When [Co(C2H8N2)(H2O)4]²⁺(aq) (octahedral, quartet, ligand bound by 2 amine N; ligand, in any protonation state: ethylenediamine) is calculated with ωB97M-V/SMD//B3LYP-D4 with no outer waters, the lowest Wiberg bond order from Co to the ligand's amine N is 0.21, the highest Wiberg bond order from Co to the ligand's amine N is 0.22, the lowest Co–OH2 Wiberg bond index is 0.14 and the highest WBI among the Co–H2O bonds is 0.15.

We ran ωB97M-V/SMD//B3LYP-D4 with no outer waters on Co(C2H8N2)(OH)(H2O)2⁺ (aq) (trigonal bipyramidal, quartet, ligand bound by 2 amine N; ligand, in any protonation state: ethylenediamine) and found that its lowest Wiberg bond order from Co to the ligand's amine N is 0.21, its highest Wiberg bond order from Co to the ligand's amine N is 0.23, its Co–OH Wiberg bond index is 0.36, its lowest Co–OH2 Wiberg bond index is 0.10 and its highest WBI among the Co–H2O bonds is 0.17.